Sc₂Zr₂GeS₈ (space group C2/m) was studied in r2SCAN meta-GGA, where its rigidity modulus equals 32 GPa and its elastic modulus equals 76 GPa.

Pb₇Ti₃O₇I₁₂ (space group P3̄) was studied in r2SCAN meta-GGA, where its rigidity modulus equals 8 GPa and its elastic modulus equals 20 GPa.

Y2BiInS6 (space group Ibca) was studied in r2SCAN meta-GGA, where its rigidity modulus equals 23 GPa and its elastic modulus equals 63 GPa.

Within r2SCAN+rVV10, In2SeS2 (space group I41md) is found to have a rigidity modulus of 12 GPa and an elastic modulus of 31 GPa.

Within r2SCAN+rVV10, NaAlSnP₂ (space group Pnma) is found to have a rigidity modulus of 25 GPa and an elastic modulus of 64 GPa.

Within r2SCAN+U, Li₃CuMo₂O₈ (space group R3) is found to have a rigidity modulus of 17 GPa and an elastic modulus of 45 GPa.

MnV₂F₁₂ (space group R3̄) was studied in r2SCAN+U+rVV10, where its rigidity modulus equals 15 GPa and its elastic modulus equals 37 GPa.

CsCu₂VS₄ (space group Ama2) was studied in r2SCAN+rVV10, where its rigidity modulus equals 10 GPa and its elastic modulus equals 26 GPa.